Simulation summary

## the aqueous cleavage of the Zr-O bond of ZrF3-OSi(OH)3 (a cluster model of a silicate of Zr) by HF with H3O⁺, 3 further explicit waters, etchant at 1 mol/L, its parts already together, a path on which the metal first binds the new group
ωB97M-V/SMD//B3LYP-D4 results
remark: this method missed its lab check; the change with temperature is unreliable; the metal has fewer neighbors than in many solids, so may react far more easily than its film; the metal may hold too few waters; ωB97M-V's barriers on metals are below measured ones; forms with a further bridge, which can be much lower, were left out
Gibbs energy barrier at 80 °C (largest rise from the reactants or any minimum reached first): 27.0 kJ/mol
log10 of the Eyring rate per bond in s⁻¹ (80 °C, 1 mol/L of preassociated etchant): 8.9

## aqueous reaction in which the HO2⁻ anion oxidizes the germanium–silicon bond of the SiGe model cluster GeH(SiH3)(OH)-SiH3, explicit solvation by 3 extra waters, 1 molar etchant, oxidation in more than one elementary step
ωB97M-V/SMD//B3LYP-D4 results
remark: this method missed its lab check; the change with temperature is unreliable; ωB97M-V's barriers for Ge and SiGe are far above those from measured etch rates
Gibbs energy barrier at 80 °C (largest rise from the reactants or any minimum reached first, even off the path): 44.3 kJ/mol

## cleavage of the Si–O bond by HF in water for the Si(OH)3-OSi(OH)3 cluster model of SiO2, 2 additional explicit water molecules, 1 M etchant, associative mechanism
ωB97M-V/SMD//B3LYP-D4 results
remark: this method missed its lab check; the change with temperature is unreliable
Gibbs energy barrier at 80 °C (largest rise from the reactants or any minimum reached first): 68.6 kJ/mol
log10 of the Eyring rate per bond in s⁻¹ (80 °C, 1 mol/L of etchant): 2.7

## scission of the B–O bond in the borosilicate glass model cluster B(OH)2-OSi(OH)3 by aqueous OH⁻, 2 additional explicit water molecules, 1 M etchant, associative mechanism
ωB97M-V/SMD//B3LYP-D4 results
remark: this method missed its lab check; the change with temperature is unreliable
Gibbs energy barrier at 80 °C (largest rise from the reactants or any minimum reached first): 49.0 kJ/mol
log10 of the Eyring rate per bond in s⁻¹ (80 °C, 1 mol/L of etchant): 5.6

## wet-etch step in which aqueous F⁻ breaks the Mo-O bond of the MoO3 cluster model MoO2(OH)-OMoO2OH, +1 explicit H₂O, etchant 1 mol/L, metal coordinates the incoming group first
ωB97M-V/SMD//B3LYP-D4 results
remark: this method missed its lab check; the change with temperature is unreliable; the metal has fewer neighbors than in many solids, so may react far more easily than its film; the metal may hold too few waters; with so few waters the barrier may be far off; ωB97M-V's barriers on metals are below measured ones; forms with a further bridge, which can be much lower, were left out
Gibbs energy barrier at 80 °C (largest rise from the reactants or any minimum reached first): 40.8 kJ/mol
log10 of the Eyring rate per bond in s⁻¹ (80 °C, 1 mol/L of etchant): 6.8

## wet-etch step in which aqueous H2F3⁻ breaks the Si-O bond of the SiO2 cluster model Si(OSiH3)(OH)F-OSiH3, 3 additional explicit water molecules, 1 M etchant, associative mechanism
ωB97M-V/SMD//B3LYP-D4 results
remark: this method missed its lab check; the change with temperature is unreliable
Gibbs energy barrier at 80 °C (largest rise from the reactants or any minimum reached first): 46.3 kJ/mol
log10 of the Eyring rate per bond in s⁻¹ (80 °C, 1 mol/L of etchant): 6.0

## Ga–P bond oxidation in Ga(OH)2(H2O)-PH2 (GaP cluster model) by aqueous Cl2, explicit solvation by 3 extra waters, 1 molar etchant, oxidation in more than one elementary step
ωB97M-V/SMD//B3LYP-D4 results
remark: this method missed its lab check; the change with temperature is unreliable; rough, as its top isn't a saddle; the metal has fewer neighbors than in many solids, so may react far more easily than its film; the metal may hold too few waters; ωB97M-V's barriers on metals are below measured ones
Gibbs energy barrier at 80 °C (largest rise from the reactants or any minimum reached first): 12.0 kJ/mol
log10 of the Eyring rate per bond in s⁻¹ (80 °C, 1 mol/L of etchant): 11.1

## the aqueous cleavage of the Si-N bond of Si(NH2)(OH)2-NH2 (a cluster model of silicon nitride) by HF2⁻ with NH4⁺, 3 further explicit waters, etchant at 1 mol/L, its parts already together, associative path
ωB97M-V/SMD//B3LYP-D4 results
remark: this method missed its lab check; the change with temperature is unreliable; ωB97M-V's Si-N barriers are far below those from measured etch rates
Gibbs energy barrier at 80 °C (largest rise from the reactants or any minimum reached first): 36.1 kJ/mol
log10 of the Eyring rate per bond in s⁻¹ (80 °C, 1 mol/L of preassociated etchant): 7.5

## the aqueous cleavage of the Si-O bond of Si(CH3)(OH)2-OSiH3 (a cluster model of a low-k organosilicate) by water, 1 further explicit water, in pure water, direct path with no adduct
ωB97M-V/SMD//B3LYP-D4 results
remark: this method missed its lab check; the change with temperature is unreliable
Gibbs energy barrier at 80 °C (largest rise from the reactants or any minimum reached first): 137.8 kJ/mol
log10 of the Eyring rate per bond in s⁻¹ (80 °C, in pure water): -7.5
Gibbs energy barrier at 160 °C (largest rise from the reactants or any minimum reached first): 151.2 kJ/mol
log10 of the Eyring rate per bond in s⁻¹ (160 °C, in pure water): -5.3

## the aqueous cleavage of the Ge-O bond of Ge(OH)3-OGe(OH)3 (a cluster model of GeO2) by H3PO4, 4 further explicit waters, etchant at 1 mol/L, associative path
ωB97M-V/SMD//B3LYP-D4 results
remark: this method missed its lab check; the change with temperature is unreliable
Gibbs energy barrier at 80 °C (largest rise from the reactants or any minimum reached first): 48.4 kJ/mol
log10 of the Eyring rate per bond in s⁻¹ (80 °C, 1 mol/L of etchant): 5.7
Gibbs energy barrier at 160 °C (largest rise from the reactants or any minimum reached first): 69.1 kJ/mol
log10 of the Eyring rate per bond in s⁻¹ (160 °C, 1 mol/L of etchant): 4.6

## the aqueous cleavage of the Si-N bond of SiF3-N(SiH3)2 (a cluster model of silicon nitride) by F⁻, 6 further explicit waters, etchant at 1 mol/L, associative path
ωB97M-V/SMD//B3LYP-D4 results
remark: this method missed its lab check; the change with temperature is unreliable; ωB97M-V's Si-N barriers are far below those from measured etch rates
Gibbs energy barrier at 80 °C (largest rise from the reactants or any minimum reached first): 51.0 kJ/mol
log10 of the Eyring rate per bond in s⁻¹ (80 °C, 1 mol/L of etchant): 5.3

## aqueous oxidation of the Si-H bond of Si(CH3)3-H (a cluster model of hydrogen-rich SiC or SiCO) by H2O2, single-step oxidation in 1 M etchant, 3 extra water molecules treated explicitly
ωB97M-V/SMD//B3LYP-D4 results
remark: this method missed its lab check; the change with temperature is unreliable; B3LYP-D4 and ωB97M-V disagree, so the saddle may be misplaced; probably too high, as this functional overestimates saddles with a long O-O bond
Gibbs energy barrier at 80 °C (largest rise from the reactants or any minimum reached first): 174.1 kJ/mol
log10 of the Eyring rate per bond in s⁻¹ (80 °C, 1 mol/L of etchant): -12.9